Simulation summary

orthorhombic Mg2CrRh3 (space group Cmmm) | DFT-r2SCAN | volume: 14.3 Å³ per atom
Hf2Ti4C3P3 (space group C2/c) | DFT-r2SCAN | volume: 13.5 Å³ per atom
rhombohedral Ba3Mg2In7 (space group R-3m) | DFT-r2SCAN | volume: 29.5 Å³ per atom
rhombohedral CsLiTlSb (space group R3m) | r2SCAN+rVV10 | volume: 35.2 Å³ per atom
tetragonal MgInSn2 (space group P4/mmm) | DFT-r2SCAN | volume: 25.1 Å³ per atom
hexagonal NH4Fe(HPO3)2 (space group P63mc) | r2SCAN+U+rVV10 | volume: 9.8 Å³ per atom
Cs2KTlF6 (space group Fm-3m) | DFT-r2SCAN | volume: 20.7 Å³ per atom
tetragonal Cs2UOBr5 (space group I4mm) | r2SCAN+U | volume: 37.6 Å³ per atom
orthorhombic Sr2Ir2Cu (space group Immm) | DFT-r2SCAN | volume: 22.3 Å³ per atom
tetragonal WMoSi4 (space group P4/mmm) | DFT-r2SCAN | volume: 13.4 Å³ per atom
tetragonal FrPbSn (space group P4/nmm) | DFT-r2SCAN | volume: 43.4 Å³ per atom
SrLa2Rh4As4 (space group Pmmm) | DFT-r2SCAN | volume: 20.5 Å³ per atom
Zr4Rh7Ga6 (space group Im-3m) | DFT-r2SCAN | volume: 16.0 Å³ per atom
orthorhombic LiSr2US5 (space group Cmc21) | DFT-r2SCAN | volume: 24.5 Å³ per atom
Sr5Rh2Sb (space group I4/mcm) | DFT-r2SCAN | volume: 31.7 Å³ per atom
B2 ZrPd (space group Pm-3m) | DFT-r2SCAN | volume: 18.6 Å³ per atom